Computed values

Q: What does DFT-r2SCAN give for the Ti-Ta-Ir compound TiTa2Ir [Ama2]?
A: The reflectivity (450 nm) is 65 %, the reflectivity (550 nm) is 63 %, the reflectivity (633 nm) is 64 % and the reflectivity (650 nm) is 64 %.

Task: estimate the DFT-r2SCAN result for the barium cobalt germanide Ba3Co4Ge4 [I-43m].
Answer: reflectivity (450 nm) 45 %, reflectivity (550 nm) 48 %, reflectivity (633 nm) 51 % and reflectivity (650 nm) 51 %

Task: estimate the DFT-r2SCAN result for the Ca-La-Zn compound CaLaZn4 [Imm2].
Answer: reflectivity (450 nm) 61 %, reflectivity (550 nm) 63 %, reflectivity (633 nm) 67 % and reflectivity (650 nm) 68 %

Task: estimate the DFT-r2SCAN result for the calcium iridium zinc germanide CaIrZnGe [R3m].
Answer: reflectivity (450 nm) 49 %, reflectivity (550 nm) 51 %, reflectivity (633 nm) 58 % and reflectivity (650 nm) 58 %

Q: What does DFT-r2SCAN give for trititanium aluminide [Pmmn]?
A: The reflectivity (450 nm) is 54 %, the reflectivity (550 nm) is 54 %, the reflectivity (633 nm) is 56 % and the reflectivity (650 nm) is 56 %.

Q: What does DFT-r2SCAN give for the La-Y-Cu compound LaY5Cu4 [P4/mmm]?
A: The reflectivity (450 nm) is 45 %, the reflectivity (550 nm) is 54 %, the reflectivity (633 nm) is 58 % and the reflectivity (650 nm) is 59 %.

Q: What does r²SCAN+rVV10 give for the hafnium tantalum selenide Hf2TaSe6 [C2/m]?
A: The reflectivity (450 nm) is 27 %, the reflectivity (550 nm) is 43 %, the reflectivity (633 nm) is 44 % and the reflectivity (650 nm) is 43 %.

Task: estimate the DFT-r2SCAN result for SrRhPtAl5 [Imm2].
Answer: reflectivity (450 nm) 48 %, reflectivity (550 nm) 50 %, reflectivity (633 nm) 62 % and reflectivity (650 nm) 64 %

Task: estimate the DFT-r2SCAN result for the lanthanum zinc germanide La2ZnGe3 [Fmmm].
Answer: reflectivity (450 nm) 42 %, reflectivity (550 nm) 47 %, reflectivity (633 nm) 50 % and reflectivity (650 nm) 52 %

Q: What does DFT-r2SCAN give for ScAg8Zn4 [I4/mmm]?
A: The reflectivity (450 nm) is 63 %, the reflectivity (550 nm) is 72 %, the reflectivity (633 nm) is 72 % and the reflectivity (650 nm) is 74 %.

Task: estimate the DFT-r2SCAN result for the Ba-Pt-Zn compound BaPtZn [P63/mmc].
Answer: reflectivity (450 nm) 41 %, reflectivity (550 nm) 48 %, reflectivity (633 nm) 49 % and reflectivity (650 nm) 50 %

Q: What does DFT-r2SCAN give for SrNi3B [Imma]?
A: The reflectivity (450 nm) is 51 %, the reflectivity (550 nm) is 59 %, the reflectivity (633 nm) is 60 % and the reflectivity (650 nm) is 60 %.

Task: estimate the DFT-r2SCAN result for Ti5TaC3 [C2/m].
Answer: reflectivity (450 nm) 45 %, reflectivity (550 nm) 44 %, reflectivity (633 nm) 44 % and reflectivity (650 nm) 44 %

Task: estimate the DFT-r2SCAN result for the Ti-Pd-Cd compound TiPdCd [P4/nmm].
Answer: reflectivity (450 nm) 55 %, reflectivity (550 nm) 64 %, reflectivity (633 nm) 69 % and reflectivity (650 nm) 67 %

Task: estimate the DFT-r2SCAN result for the calcium platinum silicide Ca3Pt7Si4 [C2/m].
Answer: reflectivity (450 nm) 49 %, reflectivity (550 nm) 47 %, reflectivity (633 nm) 52 % and reflectivity (650 nm) 53 %

Q: What does DFT-r2SCAN give for the Sc-Rh-Zn-Al compound Sc4RhZn2Al [R-3m]?
A: The reflectivity (450 nm) is 44 %, the reflectivity (550 nm) is 49 %, the reflectivity (633 nm) is 53 % and the reflectivity (650 nm) is 53 %.